r2SCAN molecular dynamics gives one impact of a neutral 25 eV Kr atom on clean (110)-oriented molybdenum surface (0° off normal, aimed 0.1 Å from the uppermost Mo, initial line of flight 0.10 Å from top Mo and 1.47 Å from Mo at depth 2.1 Å, T_sub = 0 K) (remark: not checked against measurements; a longer run might end differently; one trajectory, not a mean) a number of substrate bonds left broken of 0.00.
RPBE molecular dynamics predicts that one impact of a neutral 25 eV Xe atom on bare Si(100), with buckled dimers (p(2×2)) (incident along the normal, aimed at a point 0.1 Å from the highest Si atom, on a line that passes 0.10 Å from Si at the top and 1.82 Å from Si 1.4 Å below the top, slab at 0 K) (remark: not checked against measurements; one trajectory, not a mean) has a number of ruptured slab bonds left unhealed between the remaining atoms after relaxation of 6 and a newly formed bond count in the slab among the atoms that remain, after relaxation of 11.
r2SCAN molecular dynamics predicts that one impact of a neutral 25 eV Ar atom on single-layer WS₂ nanosheet (normal incidence, impact parameter 0.49 Å to a topmost S and 1.42 Å to W at 1.6 Å below the top, T = 0 K) (remark: not checked against measurements; one trajectory, not a mean) has a number of substrate bonds left broken of 0.00.
r2SCAN molecular dynamics gives one impact of a neutral 50 eV Ar atom on β-Si₃N₄(0001) with OH and NH coverages of 6.0 and 6.0 nm⁻² (incident along the normal, on a line that passes 1.51 Å from H 1.1 Å above the top and 0.44 Å from H 0.5 Å above the top, slab at 0 K) (remark: not checked against measurements; a longer run might end differently; one trajectory, not a mean) a number of ruptured slab bonds left unhealed between the remaining atoms after relaxation of 2 and a newly formed bond count in the slab among the atoms that remain, after relaxation of 2.